Within PBE+D3(BJ), BiTaS2Se2 in Cm (+3% uniaxial strain along [010]) is found to have a mean density of states in a window of roughly ±0.2 eV centred on EF of 0.245 states/eV per atom, a total energy per atom referenced to zero strain of 5.723 meV/atom and a uniaxial tensile stress (negative in compression) of 2.540 GPa.
Within PBE, NaLiTaO2 in Cm is found to have a cell volume per atom of 12.8 Å^3/atom.